Computed values

non-crystalline As₂Se₃, one CO2 molecule, at the saddle point of the hop through one cell's limiting aperture, centered 1.46 Å from the closest atom of the undeformed glass, nearest contact C–Se 2.87 Å by r2SCAN+rVV10 (remark: a learned potential made the glass; a lower path may be missing; the top is approximate, as no saddle converged) → harmonic wavenumber of the guest with the glass held still (highest mode) 2360 cm-1, harmonic wavenumber of the guest with the glass held still (2nd highest mode) 1330 cm-1, harmonic wavenumber of the guest with the glass held still (3rd highest mode) 600 cm-1, harmonic wavenumber of the guest with the glass held still (4th highest mode) 470 cm-1, harmonic wavenumber of the guest with the glass held still (5th highest mode) 200 cm-1, harmonic wavenumber of the guest with the glass held still (6th highest mode) 170 cm-1
amorphous SiOₓ with x = 1.5 (modelled as Si44O66), one N2 molecule, at one cell's lowest site, centred 3.11 Å from the nearest atom of the undisturbed glass, closest contact N to O 3.08 Å, at rest by r2SCAN+rVV10 (remark: the glass is a bond-switching model) → harmonic wavenumber of the guest with the glass held still (highest mode) 2500 cm-1, harmonic wavenumber of the guest with the glass held still (2nd highest mode) 100 cm-1, harmonic wavenumber of the guest with the glass held still (3rd highest mode) 90 cm-1, harmonic wavenumber of the guest with the glass held still (4th highest mode) 70 cm-1, harmonic wavenumber of the guest with the glass held still (5th highest mode) 50 cm-1, harmonic wavenumber of the guest with the glass held still (6th highest mode) 40 cm-1
non-crystalline GeS₂, one HCl molecule, at the saddle point of the hop through one cell's limiting aperture, centered 2.34 Å from the closest atom of the undeformed glass, nearest contact H–S 2.69 Å by r2SCAN+rVV10 (remark: a learned potential made the glass; for the intact gas, which may also react with the glass; the top is approximate, as no saddle converged) → harmonic wavenumber of the guest with the glass held still (highest mode) 2870 cm-1, harmonic wavenumber of the guest with the glass held still (2nd highest mode) 280 cm-1, harmonic wavenumber of the guest with the glass held still (3rd highest mode) 220 cm-1, harmonic wavenumber of the guest with the glass held still (4th highest mode) 140 cm-1, harmonic wavenumber of the guest with the glass held still (5th highest mode) 120 cm-1
amorphous Hf2Si2O5N2, one He atom, at one cell's bottleneck, in a ring of 2 Hf, 2 Si, 2 N and 2 O atoms, centred 1.84 Å from the nearest atom of the undisturbed glass, closest contact He to O 2.06 Å, at the transition state by r2SCAN+rVV10 (remark: a learned potential made the glass) → harmonic wavenumber of the guest with the glass held still (highest mode) 810 cm-1, harmonic wavenumber of the guest with the glass held still (2nd highest mode) 610 cm-1